Simulation summary

Crystal  Symmetry  Case  Method  Remark  Result
cubic diamond (carbon)  -  substitutional Hf, spin magnetic moments of 0 and 1 μB in charge states 0 and -1, respectively  DD-r²SCAN  such values missed their lab check  vertical photoionization energy (electron release from charge -1) 0.46 eV; vertical emission energy if radiative (hole capture at charge -1) 5.12 eV
β-silicon nitride  P63/m, #176  interstitial H atom, M_tot = 0 μ_B at q = +1, M_tot = 1 μ_B at q = 0, metastable state at q = 0  DFT (r2SCAN)  one charge is never the lowest (negative U); such energies were too low in their lab check  vertical photoionization energy (electron release from charge 0) 2.22 eV; vertical emission energy if radiative (hole capture at charge 0) 2.77 eV
α-Al2O3  R-3c  Pd on Al's site, net spin 1 μB at charge -2 and 0 μB at charge -3  hybrid DFT (HSE06)  such energies were too low in their lab check  vertical photoionization energy (electron release from charge -3) 3.06 eV; vertical emission energy if radiative (hole capture at charge -3) 5.06 eV
α-quartz silica  -  complex of an As atom occupying a Si lattice site and an interstitial H atom, M_tot = 1 μ_B at q = -1, M_tot = 0 μ_B at q = -2, metastable state at q = -2  HISS  it has rearranged away from the named sites; one charge is never the lowest (negative U); the pair isn't bound at some charges; such values missed their lab check  vertical photoionization energy (electron release from charge -2) 1.88 eV; vertical emission energy if radiative (hole capture at charge -2) 7.10 eV